{"formula": "Ta3Co5", "sg": "Cmmm", "case": "at 16 GPa", "xc": "GGA-PBEsol", "density of states within about 0.2 eV of the Fermi level [states/eV per atom]": 0.860}
{"formula": "orthorhombic copper(II) oxide", "sg": "Cmce", "case": "shear strain of +2.25% between the [010] and [100] directions", "xc": "rev-vdW-DF2", "density of states within about 0.2 eV of the Fermi level [states/eV per atom]": 0.764, "energy relative to the unstrained cell [meV/atom]": 0.359, "shear stress [GPa]": 0.347}
{"formula": "Cd3SeTe2", "sg": "P-3m1", "xc": "BLYP", "density of states within about 0.2 eV of the Fermi level [states/eV per atom]": 0.465}
{"formula": "hexagonal URhAl", "sg": "P6̄2m", "experimental value": "ordered moment = 0.94 μB (ZrNiAl type, for U, polarized neutron diffraction)", "xc": "N12", "density of states within about 0.2 eV of the Fermi level [states/eV per atom]": 1.679, "spin polarisation near the Fermi level [%]": 54.22, "largest spin moment on one atom [μB]": 1.929}